Calculated properties

1. monoclinic HfO$_{2}$, Ba-Sn pair (BaHf–SnHf): PBE0 (remark: the host may rearrange around Ba_Hf–Sn_Hf(0)) acceptor ionization energy (1−/0) 2.08 eV
2. monoclinic Ti(SeO$_{3}$)$_{2}$ (space group P2$_{1}$/c), Al at the Ti position (AlTi): r²SCAN with HSE06 band edges number of unpaired electrons per defect of charge +1 0.00, number of unpaired electrons per defect of charge 0 1, number of unpaired electrons per defect of charge -1 0.00
3. LiGeBO4 (space group I-4), Pm on Li's site: r²SCAN with HSE06 band edges (remark: further charges may be stable; 4f levels left out) (0/2+) defect level above the top of the valence band 4.42 eV, (0/2+) defect level below the bottom of the conduction band 2.36 eV
4. rhombohedral RbDyS$_{2}$ (space group R-3m), interstitial H (H$_{i}$), optimal growth conditions for forming the defect: r²SCAN+rVV10 with HSE06 band edges defect formation energy of the +1 charge state for E$_{F}$ at the valence band edge 0.09 eV, defect formation energy of the -1 charge state for E$_{F}$ at the valence band edge 4.19 eV
5. Mg$_{0.631}$Zn$_{0.369}$O (space group Fm-3m), chemically disordered alloy: HSE calculated band-gap energy 4.5 eV
6. cubic BeTe (space group F-43m), Al at the Be position (AlBe), optimal growth conditions for forming the defect: r²SCAN with HSE06 band edges defect formation energy of the +1 charge state for E$_{F}$ at the valence band edge -0.67 eV, defect formation energy of the -1 charge state for E$_{F}$ at the valence band edge 4.38 eV
7. pyrite-type MgSe$_{2}$, F at the Se position (FSe): r²SCAN with HSE06 band edges (remark: further charges may be stable) photoluminescence linewidth at room temperature for recombination of a conduction-band electron with the defect in charge state 0 0.36 eV
8. Zn2SnO4 (space group P4122), Sn vacancy, in the growth that favours it most: r²SCAN with HSE06 band edges (remark: further charges may be stable) defect formation energy of the +3 charge state for E$_{F}$ at the valence band edge 4.45 eV, defect formation energy of the +2 charge state for E$_{F}$ at the valence band edge 4.57 eV, defect formation energy of the +1 charge state for E$_{F}$ at the valence band edge 5.13 eV, defect formation energy of the 0 charge state for E$_{F}$ at the valence band edge 6.27 eV, defect formation energy of the -1 charge state for E$_{F}$ at the valence band edge 8.04 eV, defect formation energy of the -2 charge state for E$_{F}$ at the valence band edge 10.31 eV
9. orthorhombic CsAgNpS$_{3}$ (space group Cmcm), neutral Cs vacancy (VCs), Cs-rich limit: r²SCAN+rVV10 unrelaxed formation energy E$_{f}$ 4.08 eV, change in net magnetisation -1 μ_B
10. cubic NbRhSb (space group F-43m), (100) face, terminated by half a plane of Rh, with NbSb beneath: r²SCAN E$_{surf}$ 1.3 J m-2
11. AgInTeSe (space group I212121), (101) surface, ending in Te over In, from the bulk band edges: r²SCAN+rVV10 ionization energy 5.4 eV
12. M-YTaO4 (space group C2/c), Ta on Y's site: r²SCAN with HSE06 band edges (1+/2+) defect level above the top of the valence band 3.98 eV, (1+/2+) defect level below the bottom of the conduction band 1.73 eV, (0/1+) defect level above the top of the valence band 5.00 eV, donor ionization energy (0/1+) 0.72 eV, acceptor ionization energy (1−/0) 5.07 eV, (1−/0) defect level below the bottom of the conduction band 0.64 eV
13. orthorhombic CdZnS$_{2}$ (space group Pna2$_{1}$), N at the S position (NS), 4a site (0.07, 0.61, 0.64), most favorable growth conditions for the defect: r²SCAN with HSE06 band edges (remark: further charges may be stable) defect formation energy of the +2 charge state for E$_{F}$ at the valence band edge 2.80 eV, defect formation energy of the +1 charge state for E$_{F}$ at the valence band edge 3.02 eV, defect formation energy of the 0 charge state for E$_{F}$ at the valence band edge 3.14 eV, defect formation energy of the -1 charge state for E$_{F}$ at the valence band edge 3.86 eV
14. wurtzite GaN (space group P63mc), Al on Ga's site next to Cd on Ga's site: HSE (remark: shallow levels aren't counted) highest charge state in which the defect is stable 0 e, lowest stable charge state q$_{min}$ -1 e
15. rhombohedral Mg$_{2}$P$_{2}$Se$_{6}$ (space group R-3), interstitial H (H$_{i}$), optimal growth conditions for forming the defect: r²SCAN+rVV10 with HSE06 band edges defect formation energy of the +1 charge state for E$_{F}$ at the valence band edge 0.44 eV, defect formation energy of the 0 charge state for E$_{F}$ at the valence band edge 2.12 eV, defect formation energy of the -1 charge state for E$_{F}$ at the valence band edge 3.07 eV
16. Sn3O4 (space group P42/mbc), interstitial H: HSE (1−/1+) defect level above the top of the valence band 1.75 eV, (1−/1+) defect level below the bottom of the conduction band 0.61 eV